DFT results

Q: What does r2SCAN+rVV10 give for C13H14N4OS (P2_1, No. 4)?
A: The quadrupole coupling size (S) is 26.5 MHz and the highest NQR line (S) is 13.7 MHz.

Task: estimate the r2SCAN result for SrPtSn3 (I4mm).
Answer: interband ε2 (0.5 eV) 44, interband ε2 (0.75 eV) 41, interband ε2 (1 eV) 38, interband ε2 (1.25 eV) 22, interband ε2 (1.5 eV) 20 and interband ε2 (2 eV) 23

Task: estimate the r2SCAN result for WRuB (C2/m).
Answer: elastic constant (C46) -25.1 GPa

Task: estimate the r2SCAN+rVV10 result for In3YLa2Te6 (C2/m, No. 12).
Answer: formation energy -1.2 eV per atom